[r2SCAN with HSE06 band edges] Zn5TeSe4 in I-4m2, N on Te's site, in the growth that favours it most: formation energy with Fermi level in mid gap = 1.47 eV
[r2SCAN+rVV10] Sr₃AsN in Pnma, (121) slab, top layer Sr (out of 4 Sr), then 3 Sr (out of 4 Sr) and Sr, from the bulk band edges: electron affinity = 0.7 eV
[r2SCAN meta-GGA] GdTa₃O₉ in C2/m, (001) slab, top layer Gd, then 2 O: outer atoms move out from slab middle (Gd) = -0.17 Å
[r2SCAN meta-GGA] LuNiGa₄ in Cmcm, (010) slab, top layer 2 Ga, then Ga: work function = 4.2 eV
[r2SCAN with HSE06 band edges] cubic Y2O3 in Ia-3, interstitial Mg, in the growth that favours it most: formation energy with Fermi level in mid gap = -0.15 eV
[r2SCAN with HSE06 band edges] MgAs₂ in I4₁22, tin substituting for arsenic (SnAs): zero phonon line (hole capture at charge -1) = 0.75 eV, relaxation energy (hole capture at charge -1) = 0.21 eV, mean phonon energy (hole capture at charge -1) = 23 meV, lower bound on the Huang Rhys factor (hole capture at charge -1) = 9.1, classical barrier to nonradiative capture (hole capture at charge -1) = 0.35 eV, emission peak if radiative (hole capture at charge -1) = 0.54 eV
[r2SCAN meta-GGA] TaV₂O₆ in P4₂/mnm, (100) slab, top layer 3 O, then TaV₂: outer atoms move out from slab middle (O) = 0.06 Å
[r2SCAN meta-GGA] Na₂AgAs in Cmcm, (001) slab, top layer half a layer of Na₂As, then Ag: outer atoms move out from slab middle (As) = 0.43 Å
[r2SCAN with HSE06 band edges] Ta2O5 in Cm, interstitial Li, in the growth that favours it most (remark: further charges may be stable): formation energy with Fermi level at valence band top (charge +1) = -2.61 eV
[r2SCAN with HSE06 band edges] Au₂(Se₂O₅)(SeO₃)₂ in C2/c, fluorine substituting for oxygen (FO), on the 8f position with (x, y, z) = (0.13, 0.05, 0.75) (remark: further charges may be stable): unpaired electrons (charge +1) = 0.00, unpaired electrons (charge 0) = 1
[HSE06 hybrid DFT] Mg₄Se₃S in Pmn2₁, nitrogen substituting for sulfur (NS): transition level above valence band (0/-1) = 0.74 eV, transition level below conduction band (0/-1) = 3.12 eV
[r2SCAN meta-GGA] Pt₂AuAl in P4/mmm, (001) slab, top layer Au, then Pt and, on the other side, top layer Pt, then Al: mean surface energy = 1.24 J/m², mean tensile surface stress averaged over directions = 3.0 N/m
[DD-RSH-CAM] cristobalite-like GeSe₂ in I-42d, missing selenium atom (VSe): zero phonon line (hole capture at charge -1) = 1.90 eV, relaxation energy (hole capture at charge -1) = 0.53 eV, mean phonon energy (hole capture at charge -1) = 17 meV, lower bound on the Huang Rhys factor (hole capture at charge -1) = 30.5, classical barrier to nonradiative capture (hole capture at charge -1) = 0.89 eV, emission peak if radiative (hole capture at charge -1) = 1.37 eV
[r2SCAN+rVV10] EuYbI₄ in P2/m: layer electron affinity = 3.03 eV, layer net moment = 7 μB per formula unit, layer thickness between outermost nuclei = 3.66 Å, layer strain when freed = 0.0 %, layer spacing in the crystal = 6.99 Å, shortest contact between layers = 4.21 Å
[r2SCAN meta-GGA] chalcopyrite AgAlS₂, (110) slab, top layer S, then AgAl: tensile surface stress averaged over directions = 0.5 N/m
[r2SCAN meta-GGA] Fe3AlC in R-3m, (10-11) surface, ending in FeAl over Fe2C: work function = 4.5 eV